amorphous SiO2 with 4.1 OH per nm², reaction O-H* + Ir(acac)3 → O-Ir(acac)2* + Hacac (Ir(acac)3 = tris(acetylacetonato)iridium) at a full inhibitor layer of (dimethylamino)trimethylsilane (bound by SiMe3(NMe2) + H* → SiC3H9* + C2H7N; 2.8 per nm²), less one molecule per cell,, 1.45 nm² cell, gas at 10 Pa
functional: transition-state theory on optB88-vdW//r2SCAN+rVV10
remark: not checked against measurements; one patch of a glass that a learned potential made; the slab has a lower form; with estimated vibrations
E_a for desorption of the gaseous product (Arrhenius, 250 °C): 0.96 eV
log10 of the desorption rate constant of the gaseous product in s⁻¹ at 250 °C: 8.6